Computed values

scandium-doped Hf0.75Zr0.25O2 in the polar Pca2_1 phase, Sc on 12.5% of cation sites with compensating V_O on 3.12% of O sites, stress-free, one quasi-random Hf21Zr7Sc4O62 cell by HSE06 => mean static permittivity (at fixed strain) 24.3, static permittivity along the long axis a (at fixed strain) 19.1, static permittivity along b (at fixed strain) 23.5, static permittivity along the polar axis c (at fixed strain) 30.3
polar orthorhombic (Pca21) ZrO2 with Ba on 6.25% of the cation sites and Ta on 12.5% of the cation sites, stress-free, one quasi-random Zr26Ta4Ba2O64 cell by r²SCAN+rVV10 => mean static permittivity (at fixed strain) 27.4, static permittivity along the long axis a (at fixed strain) 24.0, static permittivity along b (at fixed strain) 29.9, static permittivity along the polar axis c (at fixed strain) 28.2
Ca-Nb co-doped m-ZrO2 (P21/c), 6.25 cat% Ca and 12.5 cat% Nb, stress-free, one quasi-random Zr26Nb4Ca2O64 cell by LDA => mean static permittivity (at fixed strain) 20.6, lowest principal static permittivity (at fixed strain) 16.6, middle principal static permittivity (at fixed strain) 21.6, highest principal static permittivity (at fixed strain) 23.6
monoclinic (P21/c) ZrO2 with Y on 3.12% of the cation sites and Cl on 1.56% of the anion sites, stress-free, one quasi-random Zr31YO63Cl cell by PBEsol => mean static permittivity (at fixed strain) 21.0, lowest principal static permittivity (at fixed strain) 17.3, middle principal static permittivity (at fixed strain) 21.7, highest principal static permittivity (at fixed strain) 24.0
tetragonal (P42/nmc) ZrO2 doped with Mg on 3.12% of the cation sites, with compensating vacancies on 1.56% and uncompensated vacancies on 3.12% of the O sites, stress-free, one quasi-random Zr31MgO61 cell by r2SCAN (remark: the same calculation in r2SCAN+rVV10 missed its lab check) => mean static permittivity (at fixed strain) 55.0, lowest principal static permittivity (at fixed strain) 19.9, middle principal static permittivity (at fixed strain) 70.4, highest principal static permittivity (at fixed strain) 74.8
tetragonal P42/nmc HfO2 with La substituting 6.25% of the cation sites and charge-compensating vacancies on 1.56% of the O sites, clamped to the polar phase's (111) plane at +3% biaxial strain, in its own lowest orientation, one quasi-random Hf30La2O63 cell by PBEsol (remark: the same calculation in r2SCAN+rVV10 missed its lab check; the tetragonal cell is distorted, and is tetragonal only on average; linear only in small fields) => mean static permittivity (at fixed strain) 33.0, static permittivity normal to the film (at fixed strain, with its fourfold axis at about 55° to the film's normal) 23.5, lowest principal static permittivity (at fixed strain) 21.0, middle principal static permittivity (at fixed strain) 25.4, highest principal static permittivity (at fixed strain) 52.6
monoclinic (P21/c) HfO2 with Ba on 6.25% of the cation sites and compensating vacancies on 3.12% of the O sites, clamped to the polar phase's (111) plane at 0% biaxial strain, in its own lowest orientation, one quasi-random Hf30Ba2O62 cell by PBEsol (remark: not checked against measurements; the monoclinic phase is strongly distorted) => mean static permittivity (at fixed strain) 25.7, static permittivity normal to the film (at fixed strain, with its long axis at about 55° to the film's normal, its twofold axis at about 55° to the film's normal and the normal within its acute angle) 21.0, mean optical permittivity 4.88, lowest principal static permittivity (at fixed strain) 17.1, middle principal static permittivity (at fixed strain) 22.4, highest principal static permittivity (at fixed strain) 37.5
a (110) superlattice of perovskite SrTiO3 and SrHfO3, 1 and 3 cation planes in turn, stress-free, space group P21, pseudocubic axes a ≤ b, single domain at 0 K and fixed strain by LDA (remark: not checked against measurements; the cell is polar, so this may be a frozen ferroelectric's response; omits the quantum motion that keeps real SrTiO3 non-polar) => mean static permittivity 32.6, static permittivity normal to the layers 37.1, static permittivity along a 34.9, static permittivity along b 35.4, static permittivity along c 27.7
La,H-codoped t-Hf0.5Zr0.5O2 (P42/nmc) with 3.12% La on the cation sublattice and 1.56% H on the anion sublattice, stress-free, one quasi-random Zr16Hf15LaO63H cell by r²SCAN+rVV10 (remark: this method missed its lab check) => mean static permittivity (at fixed strain) 57.2, lowest principal static permittivity (at fixed strain) 18.8, middle principal static permittivity (at fixed strain) 68.9, highest principal static permittivity (at fixed strain) 84.0
Sr-Nb co-doped m-HfO2 (P21/c), 6.25 cat% Sr and 12.5 cat% Nb, stress-free, one quasi-random Hf26Nb4Sr2O64 cell by r²SCAN+rVV10 => mean static permittivity (at fixed strain) 19.3, lowest principal static permittivity (at fixed strain) 15.4, middle principal static permittivity (at fixed strain) 20.6, highest principal static permittivity (at fixed strain) 21.9
rutile TiO2 with 1 Y for Ti and 1 V for Ti in 16 formula units, lowest arrangement found, stress-free, space group P1, the ideal rutile cell's axes a ≤ b, single domain at 0 K and fixed strain by r²SCAN+rVV10 with PBEsol's Born charges and ε∞ (remark: this method missed its lab check; the rutile cell can't hold a distortion that may lower it; the cell is polar, so this may be a frozen ferroelectric's response; undoped rutile TiO2 comes out much too soft) => mean static permittivity 168, static permittivity along a 130, static permittivity along b 134, static permittivity along c 240
Sr-Nb co-doped m-Hf0.5Zr0.5O2 (P21/c), 6.25 cat% Sr and 12.5 cat% Nb, stress-free, one quasi-random Hf13Zr13Nb4Sr2O64 cell by r2SCAN => mean static permittivity (at fixed strain) 21.1, lowest principal static permittivity (at fixed strain) 16.7, middle principal static permittivity (at fixed strain) 22.7, highest principal static permittivity (at fixed strain) 24.0
polar orthorhombic (Pca21) HfO2 with Sc on 12.5% of the cation sites and compensating vacancies on 3.12% of the O sites, (001) film at 0% biaxial strain, one quasi-random Hf28Sc4O62 cell by PBEsol (remark: not checked against measurements) => mean static permittivity (at fixed strain) 22.7, static permittivity normal to the film (at fixed strain) 24.8, mean optical permittivity 5.07, static permittivity along the long axis a (at fixed strain) 20.3, static permittivity along b (at fixed strain) 23.1, static permittivity along the polar axis c (at fixed strain) 24.8
SrZrO3 perovskite with 2 Bi on Sr sites and 1 strontium vacancy per 8 f.u., lowest arrangement found, stress-free, space group Pm, pseudocubic axes a ≤ b ≤ c, single domain at 0 K and fixed strain by r²SCAN+rVV10 with PBEsol's Born charges and ε∞ (remark: this method missed its lab check; the cell is polar, so this may be a frozen ferroelectric's response) => mean static permittivity 38.4, static permittivity along a 46.7, static permittivity along b 31.1, static permittivity along c 37.5
BaZrO3 perovskite with 1 Zr on Ba sites and 1 barium vacancy per 8 f.u., lowest arrangement found, stress-free, space group Pmm2, pseudocubic axes a ≤ b ≤ c, single domain at 0 K and fixed strain by PBEsol (remark: the same calculation in r2SCAN+rVV10 missed its lab check; the cell is polar, so this may be a frozen ferroelectric's response) => mean static permittivity 35.2, static permittivity along a 31.5, static permittivity along b 37.5, static permittivity along c 36.6
SrO in the rock-salt structure with Mg occupying 2 of the 16 Sr sites in the cell, one quasi-random cell, stress-free, space group Cm, pseudocubic axes a ≤ b ≤ c, single domain at 0 K and fixed strain by PBEsol (remark: the same calculation in r2SCAN+rVV10 missed its lab check; a very soft mode makes the permittivity uncertain along one axis; the cell is polar, so this may be a frozen ferroelectric's response) => mean static permittivity 35.4, static permittivity along a 67.1, static permittivity along b 19.5, static permittivity along c 19.5